Computed values

formula; system; functional; Si-O distance at the transition state (a bond that the reaction forms) [Å]; Si-H distance at the transition state (a bond that the reaction forms) [Å]; O-H distance at the transition state (a bond that the reaction breaks) [Å]; Si-Si distance at the transition state (a bond that the reaction breaks) [Å]; lower bound on the transition state's imaginary frequency [cm-1]
Si(100)-(2×1):H with one H per dimer atom; etch step (*Si)2(*SiH)Si(OCH3) + H2O(g) → (*Si)2Si(OCH3)(OH) + *SiH2 (H2O breaking the Si-Si dimer bond), simulation box with 1.18 nm² in-plane area; r2SCAN+rVV10; 1.94; 2.19; 1.01; 3.13; 227